Calculated properties

formula; symmetry; system; method; result
SrAuO2; C2/m; -; HSE; calculated band gap 3.1 eV
orthorhombic La2AgAuCd; Cmmm, No. 65; -; r²SCAN; net moment 0.0 μB/atom
tetragonal TiMnPt2; P4/mmm, No. 123; (102) surface; r²SCAN; surface energy 1.8 J/m2
monoclinic GaAl2P3; Cc, No. 9; -; derived from G0W0@HSE06; widening of HSE06's gap by G0W0 0.45 eV
Cu2ZnSnS4; I-4; -; HSE06+D3; calculated band gap 1.5 eV
monoclinic CuCdGaS3; Cm, No. 8; -; HSE06+D3; volume 20 Å³/atom
orthorhombic Na5GaF8; Cmmm, No. 65; -; G0W0@r2SCAN (with r2SCAN's spin-orbit coupling added); "calculated least direct gap by G0W0 with spin-orbit coupling 11.30 eV; calculated excess of the least direct gap over the band gap by G0W0 with spin-orbit coupling 0.03 eV"
triclinic ZnCr2F12; P-1, No. 2; -; HSE; calculated band gap 2.8 eV
B1 NaF; -; -; AFQMC on cohesion (against r2SCAN+rVV10); correction by AFQMC to the cohesive energy 0.02 eV per atom
tetragonal Ba5Bi2O2; P4/mmm, No. 123; -; G0W0@HSE06 with spin-orbit coupling; "inversion energy by G0W0 (negative if inverted) 0.65 eV; margin of the class by G0W0 0.65 eV"
CrNb3O6; P1; -; r2SCAN+U; volume 11 Å³/atom
SrCu6As4; I4/mmm; (107) surface; r²SCAN; surface energy 0.6 J/m2